At the rev-vdW-DF2 level, the band of the rock of CH3 bonded to Si (the highest in wavenumber of 4 such; one mode per cell) at the reacting site after the step O-H* + SiMe3Cl → O-SiMe2Cl* + CH4 on hydroxylated α-cristobalite SiO2(101) (single silanols, 4.9 OH/nm²) (cell area 1.6 nm²) (remark: not checked against measurements; the product may have lower forms) shows an infrared band strength per cell for out-of-plane polarisation of 0.0 km/mol.
At the rev-vdW-DF2 level, the band of the umbrella of GeH3 bonded to Ge (one mode per cell) at the reacting site after the step GeH4(g) → GeH3* + H* (at neighbouring atoms of two dimers in one row (bare Si and bare Ge)) on clean, 2×1-reconstructed (001) face of silicon (cell area 2.4 nm²) (remark: not checked against measurements; the product may have lower forms) shows an infrared band strength per cell for out-of-plane polarisation of 120 km/mol.
At the rev-vdW-DF2 level, the band of the skeletal bend at C bonded to Mo and O (mixed with the skeletal bend at Mo bonded to five C and O; skeletal bend at O bonded to C and Hf; the highest in wavenumber of 3 such; 2 modes per cell) at the reacting site after the step Mo(CO)6 → Mo(CO)5* + CO on OH-covered monoclinic HfO2(-111) (2.3 terminal OH nm⁻², 2.3 bridging OH nm⁻²) (cell area 1.3 nm²) (remark: not checked against measurements; the product may have lower forms) shows an infrared band strength per cell for out-of-plane polarisation of 0.7 km/mol.